Computed values

beta-elemental tin, +1% biaxial strain in the (001) plane
functional: PBE+D3
density of states N(E) averaged over approximately E$_{F}$ ± 0.2 eV: 0.474 states/eV per atom
Fermi velocity averaged over the Fermi surface: 12.80 10⁵ m/s

lead niobium titanium oxide (Pb$_{2}$NbTiO$_{6}$) (P4/mmm, tetragonal), +1.2% biaxial strain in the (110) plane
functional: GGA-PBE
remark: doubtful: the k-mesh, or the interpolation on it, may be too coarse
density of states N(E) averaged over approximately E$_{F}$ ± 0.2 eV: 0.233 states/eV per atom

titanium vanadium silicide (TiVSi$_{4}$) (F222, orthorhombic), +2% biaxial strain in the (100) plane
functional: SCAN
density of states N(E) averaged over approximately E$_{F}$ ± 0.2 eV: 0.350 states/eV per atom

tantalum niobium carbide (Ta$_{2}$NbC$_{3}$) (Immm, orthorhombic)
functional: DFT-LDA
density of states N(E) averaged over approximately E$_{F}$ ± 0.2 eV: 0.306 states/eV per atom

PdAg$_{2}$Cu$_{3}$Sn$_{2}$ intermetallic (Pm, monoclinic)
functional: TPSS
density of states N(E) averaged over approximately E$_{F}$ ± 0.2 eV: 0.312 states/eV per atom

nickel monoantimonide (NiSb) (Fm-3m, cubic)
functional: GGA-PBE
density of states N(E) averaged over approximately E$_{F}$ ± 0.2 eV: 0.657 states/eV per atom
Fermi velocity averaged over the Fermi surface: 8.519 10⁵ m/s
energy relative to the P63/mmc phase: 270.8 meV/atom

Fe$_{7}$Ni intermetallic (C2/m, monoclinic), -0.8% uniaxial strain along [100]
functional: GGA-PBE
density of states N(E) averaged over approximately E$_{F}$ ± 0.2 eV: 0.896 states/eV per atom
spin polarization P close to the Fermi level: -0.92 %
largest single-site spin moment (m$_{max}$): 2.538 μB
strain-induced change in total energy: 0.704 meV/atom
stress along the uniaxial loading direction (positive for tension): -2.174 GPa

tin cadmium sulfide (SnCdS$_{2}$) (P4mm, tetragonal), on the lattice of SnZnS2
functional: rev-vdW-DF2
remark: doubtful
density of states N(E) averaged over approximately E$_{F}$ ± 0.2 eV: 0.189 states/eV per atom

KAgF3 (I4/mcm)
functional: GGA-PBE
density of states N(E) averaged over approximately E$_{F}$ ± 0.2 eV: 0.249 states/eV per atom

FeCo$_{3}$ intermetallic (Cmmm, orthorhombic), +2.4% biaxial strain in the (001) plane, other dimensions held
functional: GGA-PBEsol
density of states N(E) averaged over approximately E$_{F}$ ± 0.2 eV: 1.033 states/eV per atom
Fermi velocity averaged over the Fermi surface: 3.041 10⁵ m/s
spin polarization P close to the Fermi level: -69.55 %
largest single-site spin moment (m$_{max}$): 2.566 μB
strain-induced change in total energy: 19.46 meV/atom
average in-plane stress (tensile positive): 11.42 GPa

Rb$_{3}$In intermetallic (Fm-3m, cubic), at 6 GPa
functional: GGA-PBEsol
density of states N(E) averaged over approximately E$_{F}$ ± 0.2 eV: 1.402 states/eV per atom
Fermi velocity averaged over the Fermi surface: 2.671 10⁵ m/s

CdMg$_{2}$Bi$_{2}$ intermetallic (P-3m1, trigonal)
functional: GGA-PBE
density of states N(E) averaged over approximately E$_{F}$ ± 0.2 eV: 0.285 states/eV per atom

manganese cobalt boride (MnCoB$_{2}$) (Pmn2$_{1}$, orthorhombic), +0.5% uniaxial strain along [100]
functional: GGA-PBEsol
density of states N(E) averaged over approximately E$_{F}$ ± 0.2 eV: 0.514 states/eV per atom
spin polarization P close to the Fermi level: -47.38 %
largest single-site spin moment (m$_{max}$): 1.656 μB
strain-induced change in total energy: 0.213 meV/atom
stress along the uniaxial loading direction (positive for tension): 1.825 GPa

TaWS$_{2}$Se$_{2}$ (P-6m2, hexagonal)
functional: LAK
density of states N(E) averaged over approximately E$_{F}$ ± 0.2 eV: 0.405 states/eV per atom

europium cobalt silicide (EuCo$_{2}$Si$_{2}$) (I4/mmm, tetragonal), -3% biaxial strain in the (001) plane, other dimensions held
functional: LDA (VWN)
remark: doubtful
density of states N(E) averaged over approximately E$_{F}$ ± 0.2 eV: 0.853 states/eV per atom
spin polarization P close to the Fermi level: 42.88 %

lanthanum rhodium germanide (LaRhGe$_{3}$) (I4mm, tetragonal), +1.2% biaxial strain in the (110) plane
functional: r2SCAN meta-GGA
density of states N(E) averaged over approximately E$_{F}$ ± 0.2 eV: 0.305 states/eV per atom
strain-induced change in total energy: 3.147 meV/atom
average in-plane stress (tensile positive): 2.135 GPa

ordered RbBa$_{1.5}$Sr$_{1.5}$ (R3m, rhombohedral)
functional: AM05
density of states N(E) averaged over approximately E$_{F}$ ± 0.2 eV: 1.130 states/eV per atom

rhenium boride (Re$_{3}$B) (Cmcm, orthorhombic), at 6 GPa
functional: GGA-PBEsol
density of states N(E) averaged over approximately E$_{F}$ ± 0.2 eV: 0.548 states/eV per atom

FePtNi intermetallic (P3m1, trigonal)
functional: GGA-PBEsol
density of states N(E) averaged over approximately E$_{F}$ ± 0.2 eV: 0.871 states/eV per atom
Fermi velocity averaged over the Fermi surface: 3.983 10⁵ m/s
spin polarization P close to the Fermi level: -57.91 %
largest single-site spin moment (m$_{max}$): 2.769 μB
Drude ħω_p (rms average over x, y and z): 6.538 eV
intraband plasma energy for polarisation parallel to the basal plane: 7.126 eV

tungsten titanium vanadium silicide (WTiV$_{2}$Si$_{4}$) (Pmm2, orthorhombic), -2.25% biaxial strain in the (100) plane
functional: RPBE
density of states N(E) averaged over approximately E$_{F}$ ± 0.2 eV: 0.487 states/eV per atom

tin monocarbide (SnC) (P3m1, trigonal)
functional: GGA-PBEsol
density of states N(E) averaged over approximately E$_{F}$ ± 0.2 eV: 0.112 states/eV per atom

lanthanum ruthenium aluminum oxide (La$_{2}$RuAlO$_{6}$) (P4/mmm, tetragonal), at 4 GPa
functional: DFT-LDA
density of states N(E) averaged over approximately E$_{F}$ ± 0.2 eV: 0.275 states/eV per atom

ScHfIr$_{4}$ intermetallic (F-43m, cubic)
functional: WC
density of states N(E) averaged over approximately E$_{F}$ ± 0.2 eV: 0.694 states/eV per atom

Al$_{2}$Ru intermetallic (P-3m1, trigonal)
functional: r2SCAN meta-GGA
density of states N(E) averaged over approximately E$_{F}$ ± 0.2 eV: 0.516 states/eV per atom
Fermi velocity averaged over the Fermi surface: 5.846 10⁵ m/s

zirconium tin telluride (ZrSnTe$_{4}$) (P-3m1, trigonal), +1% biaxial strain in the (0001) plane, other dimensions held
functional: rVV10
density of states N(E) averaged over approximately E$_{F}$ ± 0.2 eV: 0.394 states/eV per atom

zirconium tantalum silicide (ZrTaSi$_{2}$) (Pmc2$_{1}$, orthorhombic)
functional: GGA-PBEsol
density of states N(E) averaged over approximately E$_{F}$ ± 0.2 eV: 0.420 states/eV per atom

MoReS$_{2}$Te$_{2}$ (P-6m2, hexagonal)
functional: r²SCAN+rVV10
density of states N(E) averaged over approximately E$_{F}$ ± 0.2 eV: 0.309 states/eV per atom

fluorite-type nickel disilicide
functional: GGA-PBE
density of states N(E) averaged over approximately E$_{F}$ ± 0.2 eV: 0.303 states/eV per atom
Fermi velocity averaged over the Fermi surface: 6.880 10⁵ m/s

ordered Ta$_{0.5}$Nb$_{0.5}$C (P4/mmm, tetragonal)
functional: GGA-PBEsol
density of states N(E) averaged over approximately E$_{F}$ ± 0.2 eV: 0.332 states/eV per atom
Fermi velocity averaged over the Fermi surface: 8.660 10⁵ m/s
isotropic shear modulus μ (Hill approximation): 209.1 GPa
Hill Young's modulus E$_{H}$: 519.0 GPa
elastic stiffness c11: 593.7 GPa
elastic stiffness c12: 253.0 GPa

Hg$_{2}$AsF (P-6m2, hexagonal), -0.75% biaxial strain in the (0001) plane
functional: LAK
density of states N(E) averaged over approximately E$_{F}$ ± 0.2 eV: 0.249 states/eV per atom
Fermi velocity averaged over the Fermi surface: 6.444 10⁵ m/s

platinum gallium antimonide (Pt$_{2}$GaSb) (Pmn2$_{1}$, orthorhombic), -1.2% biaxial strain in the (001) plane
functional: WC
density of states N(E) averaged over approximately E$_{F}$ ± 0.2 eV: 0.269 states/eV per atom
strain-induced change in total energy: 3.082 meV/atom
average in-plane stress (tensile positive): -2.350 GPa

InGaPSb (R3m, rhombohedral), +2.25% uniaxial strain along [0001], other dimensions held
functional: GGA-PBEsol
density of states N(E) averaged over approximately E$_{F}$ ± 0.2 eV: 0.172 states/eV per atom
Fermi velocity averaged over the Fermi surface: 3.935 10⁵ m/s
strain-induced change in total energy: 4.379 meV/atom
stress along the uniaxial loading direction (positive for tension): 2.334 GPa